Calculations on zinc- and zirconium-codoped wurtzite AlN, with 16.7% and 16.7% of cation sites occupied, respectively ((0001) film at -3% biaxial strain, one quasi-random Al32Zn8Zr8N48 cell, lowest unconstrained path found for polarization reversal in 48 formula units) with r2SCAN meta-GGA (remark: not checked against measurements) yield a switching barrier of 59.7 meV per formula unit. Calculations on CH3OH* to CH3* + OH* conversion on an acac-precovered Rh(211) surface (1.7 acac per nm²) (1.78 nm² cell, acac: acetylacetonate) with rev-vdW-DF2 (remark: not checked against measurements) yield a reaction energy (each species adsorbed separately) of -0.63 eV. Calculations on an In dangling bond (backed by two P and one O) near the interface of Al2O3 on In-terminated InP(001) (0.5 Å into the InP from interface 1, the upper cation-terminated (001) face of InP against Al2O3, total charge -1, reaction: In-H + H in a bond of the channel → bare In + H2) with r2SCAN meta-GGA (remark: one path at one site in one model; the bonds that change differ from those named; not checked against measurements) yield a forward barrier of 0.80 eV, a reverse barrier of 1.22 eV and a reaction energy (final less initial state) of -0.42 eV. With r2SCAN meta-GGA, we obtain for zirconium in P6_3/mmc, No. 194 (in shear on (0001) along [1-100], other stresses relaxed) a true shear stress (at 17.5% shear strain) of 3.84 GPa, a true shear stress (at 19.2% shear strain) of 3.74 GPa and a true shear stress (at 21% shear strain) of 3.28 GPa. Calculations on the recoil ejection of Cl from the surface of initially bare Al(100), then modified (added Cl: 0.8 per nm²) (kick along the outward normal to the Cl atom, which has 2 Cl-Al bonds to the surface and is outermost, 1.27 nm² cell at 0 K, one trajectory after a recoil of 3.972 eV) with r2SCAN molecular dynamics (remark: the fragment may still share charge with the slab where its flight was stopped) yield a gain in potential energy (at 12.98 fs) of 0.58 eV, a gain in potential energy (at 23.96 fs) of 1.19 eV, a gain in potential energy (at 39.03 fs) of 1.81 eV, a gain in potential energy (at 53.56 fs) of 2.23 eV, a gain in potential energy (at 73.72 fs) of 2.66 eV and a gain in potential energy (at 96.52 fs) of 2.95 eV. Calculations on a single Pd adatom at a B step (with a triangular microfacet) of Ti(0001) with transition-state theory on RPBE with PBEsol's prefactor (remark: the same calculation in r2SCAN+rVV10 missed its lab check on barriers; only a scale, as the barrier is under 3 kT) yield a rate per path of hopping along the step's foot (250 °C) of 1.1e+11 s⁻¹ and a rate per path of hopping along the step's foot (400 °C) of 1.9e+11 s⁻¹. With r2SCAN meta-GGA, we obtain for a P substitutional on C neighboring a missing C atom (P_C–v_C) in 4H-carborundum (4H polytype, charge +1, Cs symmetry, atom: the defect's P, with 4 Si as neighbours) a single-atom (Einstein) wavenumber (stiffest axis, with all other atoms held) of 467 cm-1, a single-atom (Einstein) wavenumber (middle axis, with all other atoms held) of 449 cm-1 and a single-atom (Einstein) wavenumber (softest axis, with all other atoms held) of 427 cm-1. Calculations on bond scission in Al(CH3)3* to give Al(CH3)2* and CH3* on Al-terminated RuAl(100) with a pre-existing Ru adlayer of 22.3 atoms per nm² (1.07 nm² cell) with optB88-vdW//rev-vdW-DF2 (remark: this method puts whole depositions too far uphill; the program warned about an electronic state; an adsorbed state may be short-lived; it may split as it lands; the surface itself rearranges; the layer rearranges into a lower form than its reference; the layer has a lower arrangement that the search missed; the layer is metastable) yield a reaction energy (each species adsorbed separately) of -0.55 eV. Calculations on a Ga atom (bonded to 3 N at 1.95 to 2.00 Å; 1.9 Å from the defect's centre; 0.9 Å into the GaN from the interface at the Ga face (0001) of GaN) at an N vacancy (charge 0; spin moment 1 μB; 1.6 Å into the GaN from the interface at the Ga face (0001) of GaN) in a stack of coherently strained Al0.25Ga0.75N on GaN(0001) with PBEsol ΔSCF on HSE06 geometries (remark: atoms' shifts narrowly missed their lab check; one small model of the interface; the alloy is an ordered stand-in) yield an initial-state part of the Ga 2p shift (relative to the same atom without the defect) of 0.34 eV and a final-state (screening) part of the Ga 2p shift (relative to the same atom without the defect) of -0.56 eV. With r2SCAN+rVV10, we obtain for the reaction O-Si(SiCl3)Cl2* + H2O2 → O-Si(SiCl3)Cl(OOH)* + HCl (co-reactant's ligand exchange; following O-H* + Si2Cl6 → O-Si(SiCl3)Cl2* + HCl; the grafted Si is bonded to one O of the surface; SiCl3 = trichlorosilyl) on α-cristobalite SiO2(101) surface with 4.9 single silanol groups/nm² (1.63 nm² cell) a highest occupied level of the slab (before the step, relative to vacuum) of -7.78 eV, a lowest unoccupied level of the slab (before the step, relative to vacuum) of -1.76 eV, a highest occupied level of the slab (after the step, with any gaseous product gone, relative to vacuum) of -7.30 eV and a lowest unoccupied level of the slab (after the step, with any gaseous product gone, relative to vacuum) of -2.47 eV. With PBEsol on r2SCAN geometries, we obtain for Si migration by the interstitial mechanism in Mo2C in Pbcn (axes a < c < b) (remark: not checked against measurements) a migration barrier (along [001]) of 1.49 eV, a migration barrier (within the (010) plane) of 2.52 eV, a migration barrier (in all three dimensions) of 2.69 eV and a solution energy at the highest saddle (against bulk Si) of 4.98 eV. Calculations on Cr at an interstitial site (Cr_i) in ordered AlSb0.125As0.875 in F-43m, No. 216 (an ordered alloy) with r2SCAN with HSE06 band edges (remark: a lower state may be missing; a further charge may be stable) yield a lowest stable charge of 0.00 e. With RPBE//rev-vdW-DF2, we obtain for the SiHCl3* → SiCl3* + H* reaction on tmm-precovered (2.1 tmm/nm²) RuSi(110) of CsCl type with Ru/Si termination (0.97 nm² cell, tmm: trimethylenemethane) (remark: it may split as it lands; a lower path may have been missed; the reactant is unbound in this method, so this means little) an activation barrier from the adsorbed reactant of 0.48 eV. Calculations on Co_6 on clean GaN(10-10) (lowest form found, unreacted with the surface) with DFT (PBEsol) (remark: the same calculation in r2SCAN+rVV10 missed its lab check; the intact adatom is only metastable; the flat form isn't level) yield a binding energy per atom against isolated adatoms (positive if bound) of 1.08 eV and an energy to detach one atom as an isolated adatom of 1.32 eV. Calculations on the aqueous-phase reaction of HF with SiH2(SiH3)-SiH3 (Si cluster model) that breaks the Si-Si bond (6 further explicit waters, etchant at 1 mol/L, associative path) with r2SCAN-D4/SMD//B3LYP-D4 (remark: this method missed its lab check; the change with temperature is unreliable) yield a log10 of the Eyring rate per bond in s⁻¹ (80 °C, 1 mol/L of etchant) of -4.1. With RPBE on rescaled PBEsol geometries, we obtain for the step along [-12-10] (that of faces tilted towards (0001)) on the (10-11) surface of Co in P63/mmc (unreconstructed, terrace ending in a close pair of planes, one layer high, from the vicinal (30-34) surface with terraces 14.5 Å wide, second lowest-energy edge termination in PBEsol, whose least coordinated atom is Co with 7 neighbours) (remark: such dipoles came out smaller than the few measured ones) a step dipole moment per period (positive if it lowers the work function) of 0.097 D.